At the DFT-PBE level, a 2D slab of CuSnO2 (#99) (N = 2 layers) (remark: doubtful) shows a work function φ of 4.8 eV.

At the DFT (LDA) level, K2Sn2CTe (P3m1) (remark: doubtful: it includes the strain energy of another functional's geometry) shows a formation energy of 0.2 eV atom⁻¹.

At the DFT-PBEsol level, HfMoN2 (P-6m2) shows a density of states within about 0.2 eV of the Fermi energy of 0.616 states/eV per atom, a mean Fermi velocity ⟨v_F⟩ of 2.883 10⁵ m/s, a Voigt–Reuss–Hill shear modulus of 130.9 GPa, a Young's modulus E in the Hill approximation of 344.8 GPa, an elastic stiffness c11 of 505.1 GPa and an elastic stiffness c12 of 205.3 GPa.

At the DFT (LDA) level, P_Ge (site 1 of 3) in GeSi3 (#6) (on 1 of 6 sublattice sites) shows a computed largest eigenvalue gap in the neighborhood of the Fermi level of 0.201 eV and a computed gap between the highest occupied and lowest unoccupied levels of 0.000 eV.

At the DFT-PBE level, LiS (#189) (remark: doubtful: it includes the strain energy of another functional's geometry) shows a formation energy of -0.9 eV atom⁻¹.

According to vdW-DF, Co_Ni in NiFeSb (#160) (on 1 of 8 sublattice sites) (remark: doubtful: the moment doesn't fit the electron count, so bands are partly filled on this k-mesh) has a computed gap between the highest occupied and lowest unoccupied levels of 0.000 eV.

At the DFT-PBEsol level, the delta′-Ti2N (0 0 1) surface (4.4 Å thick layer) shows a density of states within about 0.2 eV of the Fermi energy of 0.556 states/eV per atom.

According to DFT-r2SCAN, neutral Va_N in Be2YN2Br (#187) (supercell size: 24 atoms) (remark: doubtful) has a density of states within about 0.4 eV of the Fermi energy of 0.223 states/eV per atom.